hybrid DFT (HSE06) run on monoclinic HfO2, Zr–Cu complex (Zr_Hf–Cu_i), charge 0, spin 1/2, about C1 symmetry, nucleus: Cu with 3 O at 1.95 to 2.19 Å, 1 Zr at 2.55 Å and 3 Hf at 2.63 to 2.74 Å, part of the defect, 2.55 Å from the atom with the most spin (remark: this charge is never the stable one) finished: net spin on the atom (in its Voronoi cell) = 0.242 electrons, net s spin on the atom (in its PAW sphere) = 0.069 electrons, net p spin on the atom (in its PAW sphere) = 0.031 electrons, net d spin on the atom (in its PAW sphere) = 0.010 electrons
a mean-field microkinetic model on optB88-vdW//rev-vdW-DF2 (worse than guessing on published processes) run on thermal ALD of Ru on Ru(10-11) from Ru(dmbd)(CO)3, then HCOOH, doses: 10 Pa for 2 s then 100 Pa for 10 s, with 5 s purges, dmbd: 2,3-dimethylbutadiene (remark: this model missed its lab check; the precursor already loosens a ligand as it lands; the model has no sink for the precursor's carbon, so any that stays limits growth; self-limited growth) finished: net Ru growth per cycle (400 °C) = 3.6 atoms/nm²
r2SCAN ΔSCF on r2SCAN+rVV10 geometries run on clean (0001) surface of hexagonal La2O3, N atom (bonded to H and 2 Si, and to La of the surface) of intact adsorbed SiMe3(NHSiMe3), at a coverage of 0.83/nm² (remark: its lab check passed, but had no case like this; a little less sure, as it converged slowly) finished: core-level N 1s binding energy (from the vacuum level of the adsorbate-free surface, calibrated to one measured line) = 402.73 eV
hybrid DFT (HSE06) run on alpha-Al2O3, W in an interstitial position, net magnetization 1 μB (q = +5), 0 μB (q = +4) (remark: one charge is never the lowest (negative U); the same atoms are lower as another defect; it has rearranged away from the named sites; a lower electronic state was found; an unsure charge correction; such values missed their lab check) finished: relaxation energy (charge +5, from the geometry of charge +4) = 1.92 eV, relaxation energy (charge +4, from the geometry of charge +5) = 1.70 eV
r2SCAN molecular dynamics run on clean W(110) surface, one impact of a neutral 50 eV Ar atom, 55° off-normal incidence, aimed along a line 1.26 Å from one top-layer W atom and 1.01 Å from another, substrate temperature 0 K (remark: not checked against measurements; one trajectory, not a mean) finished: number of the slab's bonds left broken = 0.00
rev-vdW-DF2 run on Mo(110) with O occupying threefold hollows at half-monolayer coverage, (2×1), band of the antisymmetric Mo-O stretch of O bonded to three Mo (the higher in wavenumber of 2 such; 8 modes per cell), lateral cell size 1.1 nm² (remark: not checked against measurements) finished: infrared intensity (per cell, field normal to the surface) = 0.8 km/mol
DFT (r2SCAN) run on β-Si3N4(0001) with 6.0 OH and 6.0 NH per nm², recoil ejection of H from the surface, kick along the outward normal to the H atom, which has 1 H-N bond to the surface and lies 0.69 Å below the highest atom, 1.50 nm² cell at 0 K (remark: not checked against measurements) finished: frozen-atom removal energy (to take neutral H far away with every atom frozen) = 4.86 eV
PBEsol ΔSCF on r2SCAN+rVV10 geometries run on bare CoSi2(111), ending in a Si-Co-Si trilayer, surface Si atom (bonded to 3 Co and 2 Si, and to Cl of the adsorbate; 0.1 Å below the adsorbate-free surface's top heavy atom; one of 2 alike) beside intact adsorbed SnCl4, coverage 0.91 per nm² (remark: its lab check passed, but had no case like this; partly dissociated, with a bond stretched by over 18%; at best metastable, as a reacted form is lower) finished: core-level Si 2p3/2 binding energy (from the Fermi level, calibrated to one measured line) = 99.52 eV, core-level Si 2p3/2 binding-energy shift (relative to the substrate's own line) = -0.05 eV
a mean-field microkinetic model on RPBE//rev-vdW-DF2 (worse than guessing on published processes) run on thermal ALD of ZrAl3 on Al-terminated D023-ZrAl3(110) from ZrF4, then AlH3(N(CH3)3), doses: 10 Pa for 2 s then 100 Pa for 10 s, with 5 s purges (remark: this model missed its lab check; some by-products' volatility is assumed; the cycles deposit an excess of the co-reactant's metal; the co-reactant alone keeps depositing its own metal) finished: net Al growth per cycle (100 °C) = 300 atoms/nm², net Zr growth per cycle (100 °C) = 0.00 atoms/nm², net Al growth per cycle (200 °C) = 50000 atoms/nm², net Zr growth per cycle (200 °C) = 0.00 atoms/nm²
DFT (r2SCAN) run on near-interface Ti_Al plus H in an a-Al2O3/a-InGaZnO4 stack, distance from interface 1 into the amorphous Al2O3: 1.3 Å (remark: one site in one model; shallow levels aren't counted; the passivant doesn't stay bonded at the defect; its depth differs with its charge) finished: stable charge across the gap of amorphous InGaZnO4 = 2 e
r2SCAN+rVV10 run on unsupported 8-cation-layer Hf0.5Zr0.5O2 (011) slab cleaved from the monoclinic P21/c phase, alternating Hf and Zr planes, 1 HCl adsorbed per 38 Å² cell on each surface (remark: not checked against measurements; sensitive to the arrangement of H) finished: mean cation Bader charge in cation layer 1 (counted from the face with the higher vacuum level) = 2.63 e, mean cation Bader charge in cation layer 2 (counted from the face with the higher vacuum level) = 2.66 e, mean cation Bader charge in cation layer 3 (counted from the face with the higher vacuum level) = 2.66 e, mean cation Bader charge in cation layer 4 (counted from the face with the higher vacuum level) = 2.66 e, mean cation Bader charge in cation layer 5 (counted from the face with the higher vacuum level) = 2.66 e, mean cation Bader charge in cation layer 6 (counted from the face with the higher vacuum level) = 2.66 e
DFT (r2SCAN) run on TaSi2 [#180], Cl in an interstitial position, alternative low-energy site, Cl coordinated by 5 Si and 2 Ta, 0.87 Å from the nearest ideal Si position, with host Si displaced off-lattice finished: Bader charge of Cl = -1.02 e, Bader volume of Cl = 14.7 Å³